DFT-PBEsol predicts that WAsO4 in Amm2, orthorhombic has an E_f of -1.65 eV atom⁻¹. AM05 predicts that Cs2AuAs in Cmcm, orthorhombic (-1.5% biaxial strain in the (001) plane) has a calculated bandgap of 0.85 eV. DFT-PBEsol gives NaLiCa2AsP in Pmm2, orthorhombic (1 + 1 superlattice) a K_0 of 39 GPa. r2SCAN+D3(BJ) gives Li2AgBiBr6 in R3, rhombohedral a frequency of the lowest Γ-point optical mode (negative values denote imaginary frequencies) of 40.11 cm-1, an average electronic part of the relative permittivity of 4.486, a directionally averaged long-wavelength refractive index of 2.118 and a birefringence n_∥ − n_⊥ relative to the optic axis of -0.010.